Computed values

When C26H26S2 [P-1] (at 1 GPa) is calculated with r2SCAN+D3(BJ), the calculated smallest direct gap is 2.463 eV.
When Cs2NaSbBr6 [Fm-3m] is calculated with HSE06 hybrid DFT, the calculated smallest direct gap is 3.421 eV and the hole conductivity effective mass (directional harmonic mean) is 1.666 mₑ.